Simulation summary

Crystal; System; Method; Remark; Result
O vacancy plus N close to the interface between orthorhombic-phase Hf0.5Zr0.5O2(100) and amorphous SiO2; at a depth of 0.3 Å in orthorhombic Hf0.5Zr0.5O2, measured from interface 1; hybrid DFT (HSE06); "one site in one model; the passivant doesn't stay bonded at the defect; this method missed its lab check"; isotropic HFCC (14N) of the atom with the largest spin population, charge state +4 34.6 MHz
an O vacancy with 2 N in place of 2 O beside it near the interface of amorphous SiO2 on amorphous InGaZnO4; 6.4 Å into the amorphous InGaZnO4 from interface 1; hybrid DFT (HSE06); "one site in one model; this method missed its lab check"; isotropic HFCC (14N) of the atom with the largest spin population, charge state +3 34.3 MHz